DFT results

ZnBeGe2Sb4 (space group I-4)
functional: SevenNet-l3i5 (machine-learned potential)
remark: without LO-TO splitting
highest zone-center phonon: 378 cm-1